First-principles data

clean Ge-terminated Si(001)-(2×1), reaction C (adatom) + Ge (top layer) → C (top layer) + Ge (adatom) (an adatom's exchange into the top layer), 2.36 nm² cell by transition-state theory on rev-vdW-DF2//r²SCAN+rVV10 (remark: not checked against measurements) -> log10 of the rate coefficient for crossing the barrier, in s⁻¹, at 400 °C 6.4, log10 of the rate coefficient for crossing the barrier, in s⁻¹, at 600 °C 7.9, log10 of the rate coefficient for crossing the barrier, in s⁻¹, at 800 °C 8.8, log10 of the rate coefficient for crossing the barrier, in s⁻¹, at 1000 °C 9.4
ordered Hf<sub>0.5</sub>Zr<sub>0.5</sub>O<sub>2</sub> (Pc), pair made of a H interstitial defect and Y replacing Hf, polar orthorhombic phase, Hf and Zr in alternate (001) planes, charge -2, C1 symmetry, local vibrational mode: the 3rd highest of 3 by DFT (r2SCAN) -> vibrational frequency in the harmonic approximation 1117 cm⁻¹, harmonic frequency with the defect's H replaced by D 828 cm⁻¹
clean Si(001)-2×1, reaction PH3(g) → PH2* + H* (dissociative adsorption; PH2 goes to the Si atom and H to the Ge atom) at the two atoms of one dimer (bare Si and bare Ge), 2.36 nm² cell by rev-vdW-DF2//r²SCAN+rVV10 (remark: r2SCAN+rVV10 missed its lab check on barriers) -> E<sub>a</sub> from the adsorbed state 0.89 eV, transition state energy with respect to the isolated reactants -0.31 eV, energy barrier of the reverse step 1.34 eV
HF-induced Si–N bond scission at the Si(NH<sub>2</sub>)<sub>2</sub>-NH unit of the silicon nitride model ring Si(NH<sub>2</sub>)<sub>2</sub>NH(SiH<sub>2</sub>NH) in water, 3 further explicit waters, etchant at 1 mol/L, associative path by ωB97M-V/SMD//B3LYP-D4 (remark: this method missed its lab check) -> electronic energy change on forming the reactant complex from the isolated reactants -52.6 kJ mol⁻¹, ΔE<sub>elec</sub> of TS1 (Si-F formation) vs. separated reactants -45.4 kJ mol⁻¹, electronic energy of INT1 (adduct) relative to the isolated reactants -116.2 kJ mol⁻¹, ΔE<sub>elec</sub> of the H-transfer transition state TS2 vs. separated reactants -85.6 kJ mol⁻¹, electronic energy of the addition intermediate Int2 relative to the separated-reactant asymptote -95.4 kJ mol⁻¹, ΔE<sub>el</sub>(TS3, Si–N cleavage + H transfer) vs. separated reactants -92.4 kJ mol⁻¹
pair of neutral Cd and Tl atoms in vacuum, lowest electronic state found, relative to the separate atoms by scalar-relativistic CCSD(T) (remark: not checked against measurements; lacks spin-orbit coupling, which matters here) -> E<sub>int</sub> at R = 1.2 Å 144.6 eV, E<sub>int</sub> at R = 1.3 Å 94.62 eV, E<sub>int</sub> at R = 1.4 Å 62.06 eV, E<sub>int</sub> at R = 1.5 Å 40.96 eV, E<sub>int</sub> at R = 1.6 Å 27.00 eV, E<sub>int</sub> at R = 1.8 Å 11.68 eV
oxidative attack of H<sub>2</sub>O<sub>2</sub> on the Ge–Si bond of the GeH(SiH<sub>3</sub>)<sub>2</sub>–SiH<sub>3</sub> cluster model of SiGe in water, 3 further explicit waters, etchant at 1 mol/L, one-step oxidation by PBE0-D3(BJ)/SMD//B3LYP-D4 (remark: this method missed its lab check; the change with temperature is unreliable; ωB97M-V's barriers for Ge and SiGe are far above those from measured etch rates) -> log₁₀(k<sub>TST</sub>/s⁻¹) per bond (80 °C, [etchant] = 1 M) -5.7
substrate-free ZrO<sub>2</sub> film 6 cation layers thick, cut parallel to the (110) plane of the tetragonal P42/nmc crystal, indexed on a 3.6 × 3.6 × 5.2 Å cell, at +1.5% biaxial strain, bare, held to its symmetry by r²SCAN+rVV10 (remark: not checked against measurements; keeps its phase only while its symmetry is held) -> mean cation Bader charge Q<sub>B</sub> in cation layer 1 from the surface, averaged over the upper and lower faces 2.61 e, mean cation Bader charge Q<sub>B</sub> in cation layer 2 from the surface, averaged over the upper and lower faces 2.68 e, mean cation Bader charge Q<sub>B</sub> in cation layer 3 from the surface, averaged over the upper and lower faces 2.68 e
monoclinic (P21/c) Hf0.5Zr0.5O2 with Ti on 6.25% of the cation sites, clamped to the polar phase's (111) plane at -2% biaxial strain, in its own lowest orientation, one quasi-random Hf15Zr15Ti2O64 cell by r²SCAN+rVV10 (remark: the monoclinic phase is strongly distorted) -> average QTAIM atomic charge of Ti 2.36 e, average QTAIM atomic charge of Hf 2.72 e, average QTAIM atomic charge of Zr 2.69 e, average QTAIM atomic charge of O -1.34 e
bare α-Al2O3(0001), C atom (in C4H10Ga; bonded to 3 H and C; C-C 1.54 Å) of reacted GaEt3 (split into C4H10Ga (on Al and O) and C2H5 (on Al)), coverage 0.73 per nm² by PBEsol ΔSCF on r²SCAN+rVV10 geometries (remark: its lab check passed, but had no case like this; other products may be lower) -> C 1s binding energy (referenced to the vacuum level of the adsorbate-free surface, calibrated to one measured line) 290.00 eV
wurtzite Al<sub>0.75</sub>Sc<sub>0.25</sub>N containing 16.7 at.% lanthanum relative to total cations, (0001) film at -2% biaxial strain, one quasi-random Al28Sc12La8N48 cell, lowest unconstrained path found for polarization reversal in 48 formula units by HSE06 on r²SCAN+rVV10 geometries (remark: not checked against measurements; the path passes a structure below both polar states) -> ferroelectric switching barrier 19.7 meV per formula unit
natively oxidised tungsten (modelled by amorphous WO<sub>3</sub> with 4.1 OH per square nanometre) against amorphous SiO<sub>2</sub> with 4.1 OH per square nanometre, initial uptake of tricarbonyl(trimethylenemethane)ruthenium with no inhibitor, precursor at 10 Pa by transition-state theory on optB88-vdW//r²SCAN+rVV10 (no better than guessing on published processes) (remark: r2SCAN+rVV10 missed its lab check on sticking probabilities; first steps on ideal surfaces, not a film's selectivity; one patch of a glass that a learned potential made; the reference surface relaxed to a lower form; the slab has a lower form; this approach missed its lab check on selectivity) -> log₁₀ of the uptake-rate ratio of oxidized W to SiO<sub>2</sub> at 150 °C -1.5
reaction Mo((CH3)3CN)2Cl2* + Si(CH3)3* → Mo((CH3)3CN)2Cl* + SiCl(CH3)3* on Mo(110) by harmonic transition-state theory on optB88-vdW//rev-vdW-DF2 (remark: the same calculation in rev-vdW-DF2 missed its lab check on barriers) -> log₁₀(k<sub>1</sub>/s⁻¹), forward step, per site with θ = 1 for each adsorbed reactant, T = 200 °C -5.5, log₁₀(k<sub>1</sub>/s⁻¹), forward step, per site with θ = 1 for each adsorbed reactant, T = 300 °C -2.0, log₁₀(k<sub>1</sub>/s⁻¹), forward step, per site with θ = 1 for each adsorbed reactant, T = 400 °C 0.4, log10 of the reverse reaction rate per site in s⁻¹ at unit coverages and 300 °C 8.3
TaCl<sub>4</sub>⁺ + CF<sub>3</sub> dissociation channel of isolated Ta(CF<sub>3</sub>)Cl<sub>4</sub>⁺ by ωB97M-V//ωB97X-D3(BJ) (remark: not checked against measurements) -> dissociation energy at 0 K 0.22 eV
CH<sub>3</sub>CH<sub>2</sub>CHC* on Co(0001) by r²SCAN+rVV10//rev-vdW-DF2 (remark: the same calculation in rev-vdW-DF2 missed its lab check) -> E<sub>form</sub> using CH<sub>4</sub> gas and H<sub>2</sub> gas as references 3.59 eV
gas-phase dissociation NiCpF → NiF + Cp by ωB97M-V//ωB97X-D3(BJ) (remark: not checked against measurements) -> BDE(0 K) 3.56 eV
C<sub>3</sub>H<sub>6</sub>NO<sub>2</sub>⁻ in aqueous solution, singlet; ligand, in any protonation state: L-alaninate by B3LYP-D4/C-PCM with no outer waters -> highest harmonic vibrational frequency 3556 cm⁻¹
the reaction SiClN(CH3)2* → SiN(CH3)2* + Cl* on Co/Si-terminated CoSi(100) by harmonic transition-state theory on r²SCAN+rVV10//rev-vdW-DF2 (remark: the same calculation in rev-vdW-DF2 missed its lab check on barriers; the saddle has no imaginary mode on a rigid slab; an earlier saddle may be higher; the slab's lower magnetic state isn't used) -> log10 of the forward rate constant in s⁻¹ at 200 °C 7.8, log10 of the forward rate constant in s⁻¹ at 300 °C 8.8, log10 of the forward rate constant in s⁻¹ at 400 °C 9.6
CoH(PF<sub>3</sub>)<sub>3</sub>(ads) → CoH(PF<sub>3</sub>)<sub>2</sub>(ads) + PF<sub>3</sub>(ads) on CoSi<sub>2</sub>(111) with Si termination by rev-vdW-DF2 (remark: this method missed its lab check) -> transition-state energy relative to the adsorbed reactant 0.84 eV
pair of neutral F and Y atoms in vacuum, lowest electronic state found, relative to the separate atoms by scalar-relativistic LDA (remark: not checked against measurements) -> E<sub>int</sub> at R = 1.6 Å -6.284 eV
non-crystalline InGaZnO<sub>4</sub> formed by cooling at 270 kelvin per picosecond, Zn atom (bonded to 4 O; 3.81 Å from the defect) at an O vacancy holding two H (charge +2; as one H on metal and a hydroxyl; the missing O was bonded to 1 In, 1 Ga and 2 Zn; nearest metals Ga at 1.8 Å, In at 2.1 Å, Zn at 2.4 Å, Zn at 2.5 Å and In at 3.5 Å) by HSE06 on r²SCAN geometries (remark: such values missed their lab check; a learned potential made the glass) -> QCC C_Q for Zn-67 26.6 MHz
gaseous Ta(OH)3⁺, doublet, cation of: trihydroxotantalum by ωB97X-D3(BJ) -> Hirshfeld charge q(Ta) 1.06 e, Hirshfeld partial charge of each hydroxide ligand -0.02 e, Ta Hirshfeld spin population 0.98, Hirshfeld spin density on each hydroxide ligand 0.01
4H-SiC(0001) with one Si–OH bond at every outermost Si atom, band of the antisymmetric deformation of CH3 bonded to Si (6 modes per cell) at the reacting site after the step O-H* + SiMe3(NMe2) → O-SiMe3* + HNMe2, 1.0 nm² cell by DFT (PBEsol) (remark: not checked against measurements; an idealized termination; the product may have lower forms) -> integrated IR absorption intensity per cell, polarised along the surface normal 7.9 km/mol
Pd (Fm-3m), (111) CTB by PBEsol on r²SCAN geometries (remark: not checked against measurements) -> planar fault energy 80.0 mJ/m²
gas-phase dissociation GeMe3I → GeMe3 + I by CCSD(T)//ωB97X-D3(BJ) (remark: not checked against measurements) -> BDE(0 K) 3.16 eV